{"formula": "F-43m AlP with [S_P] = 1.5×10²¹ cm⁻³ (6.25% of P sites)", "case": "periodic dopants in the neutral charge state, lattice vectors of the r2SCAN-relaxed undoped host, spin-orbit effects omitted", "xc": "HSE06 on r2SCAN geometries", "remark": "this method missed its lab check", "rigid-band electron optical effective mass of the undoped host at equal carrier density [m_0]": 0.444, "unscreened ħω_p (undoped host, rigid bands, same electron concentration) [eV]": 2.17}
{"formula": "surface reaction CH3CH2OH(ads) → CH2CH2OH(ads) + H(ads) on Ir(111) precovered with 1.9 ethylcyclopentadienyl groups per nm²", "case": "slab cell with a surface area of 1.61 nm²", "xc": "optB88-vdW//rev-vdW-DF2", "remark": "the same calculation in rev-vdW-DF2 missed its lab check on clean surfaces' barriers; any barrier to entering the layer is left out", "apparent activation energy relative to the gas-phase reactant [eV]": 0.21}
{"formula": "amorphous InGaZnO4 cooled from the melt at 270 K/ps", "case": "O atom (neighbours Zn at 2.01 Å (which has 4 O), Zn at 2.03 Å (4 O), Zn at 2.03 Å (4 O), In at 2.06 Å (5 O)), quenched, defect-free, sample ID 5, 1 eV broadening applied, energy calibrant: measured ZnO peak", "xc": "r2SCAN with half a core hole", "remark": "such values missed their lab check; a learned potential made the glass", "O K-edge XANES onset energy at σ = 0.25 Mb [eV]": 531.37, "center of gravity of the O K-edge absorption from 528 to 548 eV [eV]": 538.93, "O K-edge XAS peak position (1st of 4 peaks) [eV]": 534.9, "absorption peak position E_peak at the O K edge (peak 2 of 4) [eV]": 538.2, "O K-edge absorption peak energy (3rd of 4 peaks) [eV]": 540.7, "O K-edge XAS peak position (4th of 4 peaks) [eV]": 545.8}
{"formula": "Mg3CdTe4", "sg": "P-43m", "case": "interstitial Ag, an ordered alloy", "xc": "HSE06", "remark": "a lower state may be missing; the guest may have taken a host atom's site; spin-orbit coupling matters here, and is left out; less sure for a partly filled d or f shell; the host's gap may be too narrow; this method missed its lab check", "trap level Et − Ev (+/-) [eV]": 2.49, "trap depth Ec − Et (+/-) [eV]": 0.26}
{"formula": "AlN in the flat-layer P6_3/mmc-type hexagonal structure (planarity imposed), with Mg on 8.33% and Hf on 8.33% of cation sites", "case": "pinned to the wurtzite polymorph's (0001) surface mesh, biaxial in-plane strain of -3%, cation disorder from a single Al40Mg4Hf4N48 SQS", "xc": "PBEsol", "remark": "not checked against measurements", "lattice constant a [Å]": 3.084, "unit-cell parameter c [Å]": 4.657}
{"formula": "TiSi2", "sg": "Fddd", "case": "randomly placed Hf atoms on Ti sites, 6.2 per 100 lattice sites, or 19% of the Ti sites, atoms at rest, averaged over directions", "xc": "LDA + Kubo-Greenwood on PBEsol geometries", "remark": "over 15% unsure, as the sampled cells differ; the extrapolation to zero broadening is over 20% unsure; unreliable and perhaps mostly an artifact, as the method gives even the perfect crystal a sizable resistivity", "residual electrical resistivity [uOhm cm]": 3.6, "residual resistivity per unit defect concentration [μΩ cm per % of sites]": 0.58}
{"formula": "one N atom on free-standing monolayer 1H-WS2 lacking two S atoms, one from each face and as near each other as possible", "case": "TS geometry for crossing the membrane", "xc": "r2SCAN+rVV10", "remark": "bonds of the sheet break open", "guest harmonic frequency ω (highest mode, sheet held rigid) [cm^-1]": 737, "2nd highest harmonic wavenumber of the guest with the sheet frozen [cm^-1]": 705, "3rd highest harmonic frequency of the guest with the sheet frozen, imaginary given as negative [cm^-1]": -302}
{"formula": "TiRuP", "sg": "P-62m", "case": "averaged over orientations, single crystal with fully diffuse surfaces", "xc": "RPBE + a Boltzmann size-effect model", "remark": "not checked against measurements; its bulk resistivity comes from a calculation that missed its lab check; the phonons aren't converged; the lattice has imaginary phonons at 295 K in one or more functionals; the mean free path is too short for Boltzmann transport to be reliable", "295 K resistivity of a square nanowire, 5 nm × 5 nm cross-section [uOhm cm]": 646, "295 K resistivity of a square nanowire, 10 nm × 10 nm cross-section [uOhm cm]": 622, "295 K resistivity of a square nanowire, 20 nm × 20 nm cross-section [uOhm cm]": 610, "295 K resistivity of a square nanowire, 50 nm × 50 nm cross-section [uOhm cm]": 603}
{"formula": "bare (010) facet of the β polymorph of Ga2O3", "case": "ordered monolayer of the amine C4H11N (R-NH2 → RNH2*, R = butyl), grafting density 2.91 molecules/nm², 2 per simulation cell", "xc": "BEEF-vdW on rev-vdW-DF2 geometries", "remark": "this kind of calculation missed its lab check; such changes were mostly too negative; includes a rearrangement of the surface", "work function change upon coating (vacuum level shift, no band bending) [eV]": -1.72}
{"formula": "WF6 on the fluorinated hexagonal La2O3(0001) surface (F coverage 15.0 per nm²)", "case": "adsorbed without dissociation, 0.83/nm²", "xc": "r2SCAN+rVV10", "remark": "not checked against measurements; one of several forms of this termination; the surface is metastable, as it has a lower form", "adsorbate binding energy Eb (more negative = stronger binding) [eV]": -0.76}
{"formula": "protolytic ligand substitution of RhCl(PF3)2(g) with (CH3)2NNH2(g) that produces Rh(CH3N(CH3)NH)(PF3)2(g) and releases HCl(g)", "xc": "PBE0-D3(BJ)//ωB97X-D3(BJ)", "remark": "the same calculation in ωB97M-V missed its lab check on transition metals' reaction enthalpies", "298 K reaction enthalpy [kJ mol⁻¹]": -18.6}
{"formula": "pre-reactive complex for gas-phase ligand exchange between Nb(CH3)Cl4 and Al(CH3)3 to form Nb(CH3)2Cl3 and Al(CH3)2Cl", "case": "spin-zero state", "xc": "PBE0-D3(BJ)//ωB97X-D3(BJ)", "remark": "not checked against measurements", "enthalpy minus the summed enthalpies of the isolated reactants, all at 298 K [kJ mol⁻¹]": -30.0}
{"formula": "a-SiO2 with 4.1 surface OH sites per nm²", "case": "band of the bend of OH bonded to Si (mixed with the Si-O stretch of OH bonded to Si; motion of the slab's own bonds; the 3rd highest in wavenumber of 3 such; 2 modes per cell) at the reacting site before the step O-H* + SiH3(NiPr2) → O-SiH3* + HNiPr2, 1.5 nm² per periodic cell", "xc": "r2SCAN+rVV10", "remark": "such values missed their lab check in r2SCAN+rVV10; one small patch, and a learned potential made the glass", "position of the band's lowest-lying mode in the harmonic approximation [cm^-1]": 846, "highest harmonic frequency in the band [cm^-1]": 878, "harmonic frequency ω seen with the IR field perpendicular to the surface plane [cm^-1]": 853, "harmonic frequency for in-plane polarization [cm^-1]": 863}
{"formula": "one Ca atom on free-standing monolayer h-BN with a four-atom hole (one N and its three neighbours) whose 6 rim atoms each carry one H", "xc": "HSE06+rVV10 on r2SCAN+rVV10 geometries", "remark": "not checked against measurements", "penetration barrier through the sheet from the landing site [eV]": 1.48}
{"formula": "intermediate II of the aqueous-phase, NH3-assisted hydrolysis of Ge–Si in GeH(OH)2–SiH3 (SiGe cluster)", "case": "3 further explicit waters, etchant at 1 mol/L, associative path; at this point: with the bond broken and a new group on the center", "xc": "ωB97M-V/SMD//B3LYP-D4", "net atomic charge of the germanium centre from intrinsic atomic orbitals [e]": 1.48, "IAO-derived partial atomic charge on the Si being displaced [e]": -0.29}
{"formula": "reaction Ti(CH3)(NH2)Cp2* + H* → Ti(NH2)Cp2* + CH4* on N/Ti-terminated TiN(100)", "xc": "r2SCAN+rVV10//rev-vdW-DF2", "remark": "the same calculation in rev-vdW-DF2 missed its lab check", "activation energy relative to the separately adsorbed reactants [eV]": 0.89}
{"formula": "In-Ga-Zn oxide (amorphous, 2:3:1 metal atomic ratio)", "case": "O atom (bonded to 1 In, 2 Ga and 1 Zn at 1.88 to 2.29 Å), pristine, quenched model 5", "xc": "r2SCAN with semicore states", "remark": "such values missed their lab check; a learned potential made the glass", "¹⁷O quadrupole coupling constant (C_Q) [MHz]": -3.23}
{"formula": "In-Ga-Zn oxide (amorphous, 1:3:6 metal atomic ratio)", "case": "Ga atom (bonded to 4 O at 1.82 to 1.88 Å), pristine, quenched model 5", "xc": "r2SCAN with semicore states", "remark": "such values missed their lab check; a learned potential made the glass", "⁷¹Ga quadrupolar coupling constant C_Q [MHz]": -13.3}
{"formula": "single Al atom adsorbed on the Ta(110) surface at a biaxial tensile strain of 3%", "xc": "RPBE", "remark": "the same calculation in r2SCAN+rVV10 missed its lab check on metal adatoms", "adatom adsorption energy, E_ads = E(slab+atom) − E(slab) − E(atom) [eV]": -3.383}
{"formula": "HfOF2 (amorphous)", "case": "reaction HfH* + 3 F* → Hf vacancy + HfHF3(g) at a top Hf atom (originally bonded to 6 F), 1.39 nm² slab cell", "xc": "ωB97M-V//r2SCAN+rVV10", "remark": "not checked against measurements; one site of one small amorphous model", "energy cost of releasing the etch product from the surface into the gas phase [eV]": 2.90}
{"formula": "clean wurtzite ZnO(10-10)", "case": "C atom (in C4H12NSi; bonded to 2 H, N and C; one of 2 alike) of the adsorbed product of the step SiH2(NEt2)2 → SiH2(NEt2)* + NEt2*, adsorbed at an areal density of 0.75/nm²", "xc": "PBEsol ΔSCF on r2SCAN+rVV10 geometries", "remark": "not checked against measurements; the product may have lower forms", "C 1s binding energy shift relative to gas-phase SiH2[N(C2H5)2]2 (C bonded to 2 H, N and C) [eV]": 0.12}
{"formula": "interstitial oxygen close to the interface of SiO2 with the (1-100) face of 4H-SiC", "case": "located 0.1 Å inside the amorphous SiO2 layer from interface 2, coordinated by 1 C + 2 Si at charge +2 and by 2 Si at charge -2", "xc": "HSE06", "remark": "one site in one model; shallow levels aren't counted; its rebonding leaves an atom further out short of a bond; its depth differs with its charge", "most stable defect charge state at the valence-band edge of 4H-SiC [e]": 2, "stable defect charge in the n-type limit (EF = E_CBM) of 4H-SiC [e]": -2}
{"formula": "TiSi2O6 in the amorphous state", "case": "one Xe atom, at one cell's bottleneck, in a ring of 3 Ti, 6 Si and 9 O atoms, centred 1.66 Å from the nearest atom of the undisturbed glass, closest contact Xe to Ti 2.81 Å", "xc": "r2SCAN+rVV10", "remark": "not checked against measurements; a learned potential made the glass", "permeation energy barrier ΔE_perm (top of the easiest pathway through the glass, with the free gas as zero) [eV]": 2.25, "percolation barrier for diffusion through the glass, measured from the deepest site [eV]": 2.50, "zero-point energy (ZPE) correction to the energy barrier for permeation [eV]": 0.01}
{"formula": "H-saturated Si(100)-2×1 (two H per dimer, one on each Si)", "case": "band of the bend of CH bonded to two C and Ru (mixed with the C-C stretch of CH bonded to two C and Ru; the highest in wavenumber of 6 such; 2 modes per cell) at the reacting site after the step Si-H* + RuCp2 → Si-Ru(C5H5)* + CpH, 1.2 nm² per periodic cell", "xc": "PBEsol", "remark": "not checked against measurements; the product may have lower forms", "out-of-plane IR intensity per cell [km/mol]": 0.2}
{"formula": "pristine bixbyite Y2O3(111)", "case": "etch step *YBr + HBr(g) → *YBr-Br + H (on 1 O) (HBr splitting its H-Br bond; once the site has reacted with 1 HBr), A_cell = 1.94 nm²", "xc": "r2SCAN+rVV10", "remark": "not checked against measurements", "relative energy of the product (separated reactants = 0) [eV]": -1.70}
{"formula": "indium zinc oxide (amorphous, 5 In per 1 Zn)", "case": "O atom (bonded to 3 In; 2.86 Å from the defect) at an O vacancy (charge +2; the missing O was bonded to 3 In; nearest metals In at 2.5 Å, In at 2.6 Å, In at 2.6 Å, In at 3.4 Å and In at 3.4 Å)", "xc": "LAK on r2SCAN geometries", "remark": "such values missed their lab check; a learned potential made the glass", "¹⁷O quadrupole coupling constant (C_Q) [MHz]": 5.00}
{"formula": "α-Al2O3", "sg": "No. 167", "case": "oxygen–lanthanum defect pair (O_i–La_Al), charge -1, spin 1/2, about C1 symmetry, nucleus: O with 4 Al at 1.82 to 2.02 Å, 3.9 Å from the atom with the most spin", "xc": "r2SCAN on HSE06 geometries", "remark": "this charge is never the stable one", "quadrupolar coupling constant χ of oxygen-17 [MHz]": 2.08, "spin density integrated over the atom's Voronoi cell [electrons]": 0.026}
{"formula": "monoclinic HfO2", "sg": "P21/c", "case": "Sr on Hf's site next to interstitial Cu, charge +2, spin 1/2, about C1 symmetry, nucleus: Cu with 4 O at 1.81 to 1.83 Å and 2 Hf at 2.58 to 2.59 Å, part of the defect, 3.7 Å from the atom with the most spin", "xc": "DD-PBE0 on HSE06 geometries", "remark": "not checked against measurements", "CQ(⁶³Cu) [MHz]": 57.3}
{"formula": "gallium zinc oxide (amorphous, 5 Ga per 1 Zn)", "case": "O atom (bonded to 3 Ga at 1.80 to 1.91 Å), pristine, quenched model 3", "xc": "LAK on r2SCAN geometries", "remark": "such values missed their lab check; a learned potential made the glass", "¹⁷O quadrupole coupling constant (C_Q) [MHz]": 5.04}
{"formula": "NH2O⁻-driven scission of the Si–P bond of SiH2(OH)–PH2, a cluster model of P-doped silicon, in aqueous solution", "case": "associative attack at 1 molar etchant, with 3 more water molecules included explicitly", "xc": "LC-ωPBE-D3(BJ)/SMD//B3LYP-D4", "remark": "this method missed its lab check; the change with temperature is unreliable", "decadic logarithm of the Eyring–Polanyi rate per bond in s⁻¹ at 80 °C with etchant at 1 mol dm⁻³": 7.8}
{"formula": "sulfur adatom on molybdenum (211)", "xc": "r2SCAN+rVV10", "remark": "this method missed its lab check on barriers; the slab's magnetism may be an artefact", "lowest hopping diffusion barrier [eV]": 0.321, "hopping diffusion barrier E_hop along the next-easiest direction after the easiest [eV]": 0.375}
{"formula": "La-doped polar orthorhombic ZrO2 (Pca2₁) with La on 6.25% of cation sites and charge-compensating vacancies on 1.56% of O sites", "case": "(111) film, +2% biaxial strain, Zr30La2O63 SQS cell, homogeneous polarization switching via the tetragonal phase", "xc": "r2SCAN+rVV10", "remark": "the tetragonal structure is distorted", "mean anion shift relative to the cation sublattice [Å]": 0.448, "effective anion charge averaged over the switching path [e]": -1.95}